GaPd3 [Cmcm] / DFT-r2SCAN / N_4d(EF) of Pd in states/(eV·Pd atom) 0.34 / N_4s(EF) of Ga in states/(eV·Ga atom) 0.12 / N_4p(EF) of Ga in states/(eV·Ga atom) 0.28
Rh4Y11Zn9 [Cmmm] / DFT-r2SCAN / number of electrons in occupied 4d states per Y atom 2.4 / occupied Y 4d band centre relative to EF -1.93 eV / number of electrons in occupied 4d states per Rh atom 8.5 / occupied Rh 4d band centre relative to EF -2.52 eV / number of electrons in occupied 3d states per Zn atom 9.9 / occupied Zn 3d band centre relative to EF -7.17 eV
LaYNi2Si2 [P-3m1] / DFT-r2SCAN (remark: metallic, and in good metals electrons carry most of the heat) / ratio of bulk modulus to shear modulus 2.65 / longitudinal wave velocity 5.21 km s⁻¹ / shear wave velocity 2.61 km s⁻¹ / average speed of sound 2.93 km s⁻¹ / T_Debye 325 K / glass limit of κ_lat 0.81 W/mK
Ca2Cu2O5 [Pna21] / DFT-r2SCAN / ratio of bulk modulus to shear modulus 1.88 / longitudinal wave velocity 5.39 km s⁻¹ / shear wave velocity 3.00 km s⁻¹ / average speed of sound 3.35 km s⁻¹ / T_Debye 425 K / glass limit of κ_lat 1.2 W/mK
MgSrZn [P-62m] / DFT-r2SCAN / E_f -0.16 eV atom⁻¹
PdRhTi [P63/mmc] / DFT-r2SCAN / cell volume per atom 14.7 Å³ per atom
Y2Ag3 [Fdd2] / DFT-r2SCAN / NN Ag–Ag separation 2.78 Å / nearest-neighbour Y–Ag distance 3.01 Å
Ge2V [Fddd] / DFT-r2SCAN / number of electrons in occupied 3d states per V atom 4.1 / occupied V 3d band centre relative to EF -1.84 eV / number of electrons in occupied 4s states per Ge atom 1.5 / occupied Ge 4s band centre relative to EF -8.32 eV / number of electrons in occupied 4p states per Ge atom 2.6 / occupied Ge 4p band centre relative to EF -3.45 eV